Computed values

Q: What does LDA on r2SCAN+rVV10 geometries give for a free-standing (001) film of 6 cation layers cut from tetragonal (P42/nmc) ZrO2 (indexed on a 3.6 × 3.6 × 5.2 Å cell, with 2 NH3 taken up on each face per 26 Å² cell) (remark: not checked against measurements; it may have no barrier to the lower form; sensitive to the arrangement of H; only metastable)?
A: The magnitude of the difference between its faces' vacuum levels is 0.00 eV.

Q: What does r2SCAN+rVV10 give for a freestanding (101)-oriented tetragonal HfO<sub>2</sub> (P42/nmc) thin film with a thickness of 5 cation layers (indexing cell 3.6 Å × 3.6 Å × 5.2 Å, H<sub>2</sub>O uptake of 3 per 45 Å² per side) (remark: not checked against measurements; it may have no barrier to the lower form; sensitive to the arrangement of H; only metastable)?
A: The magnitude of the difference between its faces' vacuum levels is 0.00 eV and the change in ionisation energy from the bare film (from the bulk band edge, mean of both faces) is -1.26 eV.

Task: estimate the r2SCAN+rVV10 result for a freestanding (100)-oriented tetragonal Hf<sub>0.5</sub>Zr<sub>0.5</sub>O<sub>2</sub> (P42/nmc) thin film with a thickness of 8 cation layers (orientation referred to a 3.6 Å × 3.6 Å × 5.2 Å cell, cation planes alternately Hf and Zr, 1 surface O replaced 1:1 with NH per 37 Å² on each face) (remark: not checked against measurements; the film left that phase as it relaxed, and what it became depends on the search; sensitive to the arrangement of H).
Answer: magnitude of the difference between its faces' vacuum levels 0.00 eV